Calculated properties

At the DFT (r2SCAN) level, orthorhombic GaHf3N5 in #44 shows an energy of formation of -1.5 eV/atom.
At the DFT (r2SCAN) level, monoclinic Ta5Ge in #6 shows a density of 15.40 g/cm³, an energy above competing phases of 61 meV/atom, a cohesive energy of 7.44 eV/atom and a states at Fermi level of 0.60 per eV per atom.
According to DFT (r2SCAN), orthorhombic RbTiCdAs2 in #73 has a density of 4.79 g/cm³, an energy above competing phases of 55 meV/atom, a cohesive energy of 3.14 eV/atom and a states at Fermi level of 0.21 per eV per atom.
At the r2SCAN+rVV10 level, 1T-chromium disulfide shows an energy of formation of -0.8 eV/atom.
According to r2SCAN+U, CaCu3O4 in Pm-3n has an energy above competing phases of -10 meV/atom.
At the DFT (r2SCAN) level, CaAl5P3 in P21/m shows a volume of 20 Å³/atom.
According to r2SCAN+U+rVV10, Fe2HfSe4 in C2/m has a density of 6.02 g/cm³.
According to DFT (r2SCAN), the (0001) surface of rhombohedral calcium nitride fluoride (Ca2NF) in #166 has a surface energy of 0.7 J/m2.
According to DFT (r2SCAN), the (101) surface of NiPd2Zn in I4/mmm has a surface energy of 1.7 J/m2.
According to DFT (r2SCAN), tetragonal Co6Ir in #139 has an energy of formation of 0.1 eV/atom.
At the r2SCAN+rVV10 level, monoclinic Zn2OSe in #4 shows an energy of formation of -1.2 eV/atom.
At the hybrid DFT (HSE06) level, orthorhombic CuMg2NiO4 in #74 shows a net moment of 0.4 μB/atom.
At the r2SCAN+DMFT at 600 K level, monoclinic RuReO4 in #4 (double counting: following, bands: r2scan, kelvin: 600) shows a magnetic ions' share of the states at the poorer edge of the gap by DMFT, taken as 0 if there is no gap or a wide band sets it of 0.00 %.
At the DFT (r2SCAN) level, orthorhombic KLiO2 in #67 shows a bulk modulus of 54 GPa.
At the DFT (r2SCAN) level, tetragonal BaCl2F8 in #82 shows a calculated least direct gap of 4.00 eV.
According to r2SCAN+rVV10, tetragonal Tl8BaCaTe6 in #87 has a bulk modulus of 27 GPa.
At the DFT (r2SCAN) level, triclinic W3O5 in #2 shows an energy of formation of -1.9 eV/atom.
According to r2SCAN+U, FeScO3 in P63cm has a volume of 11 Å³/atom.
According to DFT (r2SCAN), trigonal CoPd2Te2 in #150 has a density of 8.46 g/cm³, a cohesive energy of 3.68 eV/atom and a states at Fermi level of 0.439 per eV per atom.
According to r2SCAN+rVV10, orthorhombic Ag2S2O5 in #44 has a calculated band gap of 2.4 eV.
At the DFT (r2SCAN) level, tetragonal FeGa2Sn in #123 (remark: the magnetic order is undecided) shows a net moment of 0.6 μB/atom.
According to DFT (r2SCAN), MgAl(PO4)F2 in Pna21 has an energy of formation of -3.2 eV/atom.
According to r2SCAN+rVV10, PtVSbS6 in P2/m has a largest atomic moment of 1.53 μB, a magnetisation of 0.00 T and a lead of parallel spins over the best other order of -76 meV per magnetic atom.
At the DFT-PBEsol level, Nb3Pd in Pm-3n shows a logarithmic mean energy of the phonons that couple of 14.1 meV, a London penetration depth without defects of 107 nm, a coherence length without defects of 4 nm, a spread of the superconducting gap over the Fermi surface of 30 % and a product of λ and the phonons' mean square energy of 467 meV².